| Crystal | Space group | System | Method | Remark | Result |
|---|---|---|---|---|---|
| m-hafnium dioxide | - | As atom occupying an O lattice site (As_O), at the O site with 4 Hf neighbors (average distance 2.20 Å), spin moment 0 μB in the +3 charge state and 1 μB in the +2 charge state, with the +2 charge state in a metastable structure | DD-r2SCAN | it has rearranged away from the named sites; one charge is never the lowest (negative U); the host also self-traps holes; such values missed their lab check | emission width at 0 K (hole capture at charge +2) 0.57 eV |
| monoclinic ZrO2 | P21/c | Mo on Zr's site, net spin 1 μB at charge +1 and 2 μB at charge 0 | HSE06 | the host also self-traps holes; such values missed their lab check | emission width at 0 K (hole capture at charge 0) 0.53 eV |
| GaP (gallium(III) phosphide) | - | W atom occupying a Ga lattice site (W_Ga), μ_tot(q = +1) = 2 μB, μ_tot(q = 0) = 1 μB | HSE06 | such values missed their lab check | emission width at 0 K (electron capture at charge +1) 0.12 eV; emission width at 0 K (hole capture at charge 0) 0.12 eV |
| Si (silicon) | - | Al–Au complex (Al_Si–Au_Si), μ_tot(q = 0) = 2 μB, μ_tot(q = -1) = 1 μB | DD-r2SCAN | the spin is unsure; such values missed their lab check | emission width at 0 K (electron capture at charge 0) 0.10 eV; emission width at 0 K (hole capture at charge -1) 0.10 eV |